First-principles data

RhGaS (Pmn2_1) ([010] axis strained by +2%, remaining dimensions unchanged) was studied in r2SCAN meta-GGA (remark: without LO-TO splitting), where its highest Γ-point phonon frequency equals 386 cm⁻¹.
Within rVV10, Hf2ZrS4Te2 (P3m1) (remark: without LO-TO splitting) is found to have a highest Γ-point phonon frequency of 300 cm⁻¹.
Within HSE06 hybrid DFT, K2GeCl6 (I4/m) is found to have a theoretical minimum direct band gap of 3.349 eV.
Within mBEEF, TiPdAg2 (Pmmn) (remark: doubtful: it includes the strain energy of another functional's geometry) is found to have a formation energy from the elements of -0.2 eV/atom.
CaRhN (P4_2/mmc) was studied in HSE06 hybrid DFT, where its near-Fermi-level density of states (DOS, window half-width ≈ 0.2 eV) equals 0.297 states/eV per atom, its shear modulus (VRH average) equals 55.98 GPa, its VRH Young's modulus equals 143.7 GPa, its stiffness matrix element C11 equals 391.2 GPa, its stiffness matrix element C12 equals 56.28 GPa and its stiffness matrix element C13 equals 59.69 GPa.
Ti2Rh6B (Fm-3m) was studied in PBEsol+DMFT, where its largest paramagnetic-state d-shell local moment at long times equals 0.077 μ_B, its largest unscreened (instantaneous) d-shell local moment equals 1.548 μ_B and its m*/m_band equals 1.166.
Within LAK, Cd4TeO3 (P-43m) (remark: doubtful: it includes the strain energy of another functional's geometry) is found to have a formation energy from the elements of -1.0 eV/atom.
ordered NiGa0.5Al0.5 (P4/mmm) was studied in MS-PBEl, where its near-Fermi-level density of states (DOS, window half-width ≈ 0.2 eV) equals 0.427 states/eV per atom, its mean Fermi velocity ⟨vF⟩ equals 6.954 10⁵ m/s and its total-energy difference E − E_Fm-3m equals 2.41 meV/atom.
CsRbAu2O4 (Amm2) was studied in MACE-MPA-0 (machine-learned potential), where its mean atomic volume equals 24 Å3/atom.
Ga3AlN3As (Cm) was studied in r2SCAN meta-GGA, where its lowest zone-center optical phonon frequency (negative if imaginary) equals 83.60 cm⁻¹.
Within DFT (PBEsol), InAlSb2 (R3m) (-0.8% uniaxial strain along [11-20]) is found to have an E_strain of 0.425 meV/atom and a uniaxial stress (+ tensile, − compressive) of -0.537 GPa.
Cu2AlBSe4 (I-4) was studied in evGW0@r2SCAN, where its theoretical minimum direct band gap equals 2.374 eV.
HgZn5S6 (P3m1) was studied in DFT (PBEsol), where its electron band mass equals 0.15 m0.
CrFe2Pd2 (I4/mmm) (at 4.5 gigapascals) was studied in PET-OMat-S (machine-learned potential), where its mean atomic volume equals 13 Å3/atom.
ZrNbGeS6 (P3m1) was studied in r2SCAN+rVV10, where its mean atomic volume equals 21 Å3/atom.
Sc2InN3 (P-3m1) (+1% uniaxial strain along [0001]) was studied in evGW0@PBEsol, where its theoretical minimum direct band gap equals 3.393 eV.
Cd2SnPbGe2P2As2 (P1) (+1.6% biaxial strain in (100), no Poisson relaxation) was studied in r2SCAN-L, where its theoretical energy band gap equals 0.0 eV.
B2NP (Pmn2_1) was studied in PET-MAD-S 1.6+D3(BJ) (machine-learned potential), where its bulk elastic modulus equals 227 GPa.
Within HSE06 hybrid DFT, NaLiTe (F-43m) is found to have a theoretical energy band gap of 3.3 eV.
K3MgZnBiO6 (C2) was studied in DFT (PBEsol), where its bulk elastic modulus equals 90 GPa.
SrCaZr2O6 (Imm2) was studied in rigid-ion Morse (force field), where its shear modulus (VRH average) equals 89.04 GPa, its VRH Young's modulus equals 228.2 GPa, its isotropic Poisson ratio (VRH) equals 0.282, its longitudinal wave velocity of the polycrystalline aggregate equals 7.695 km/s, its isotropic aggregate VS equals 4.242 km/s and its ΘD (elastic) equals 589.2 K.
Mo3Ge2Si4 (C222) was studied in HSE06 hybrid DFT, where its mean atomic volume equals 14 Å3/atom.
Within r2SCAN+D4, LiKSO4 (I-4) (remark: without LO-TO splitting) is found to have a highest Γ-point phonon frequency of 1129 cm⁻¹.
LaLuCu2O2Te2 (P4mm) was studied in rSCAN (remark: doubtful: it includes the strain energy of another functional's geometry), where its formation energy from the elements equals -2.0 eV/atom.